DFT results

Ti4As5 in P-3m1 by r2SCAN -> magnetization M 0.00 μB per atom